Calculations on Y3MnFe2C6 [Amm2] with r2SCAN meta-GGA yield an elastic shear modulus of 99 GPa and a modulus of elasticity of 244 GPa.

Calculations on manganese palladium sulfide (Mn2Pd3S6) [#51] with r2SCAN meta-GGA yield a largest site-resolved magnetic moment of 3.85 μB, a magnetisation μ0M of 0.40 T, a magnitude of the spin polarisation of the Fermi-level density of states of 100 % and a ferromagnetic stabilization energy relative to the lowest competing magnetic order of 129 meV per magnetic atom.

With r2SCAN+U, we obtain for BiFe4O9Sb [#26] a largest site-resolved magnetic moment of 3.95 μB, a magnetisation μ0M of 0.00 T and a ferromagnetic stabilization energy relative to the lowest competing magnetic order of -193.5 meV per magnetic atom.

Calculations on tin monoarsenide [#109] with the learned potential PET-MAD, at its own relaxed structure and not DFT's yield a V0 (MLIP-relaxed structure) of 24.39 Å3/atom, a MLIP formation energy (MLIP-relaxed structures) of 0.181 eV/atom and a formation energy with respect to competing phases, with relaxations and energies from the same ML interatomic potential of 240 meV per atom.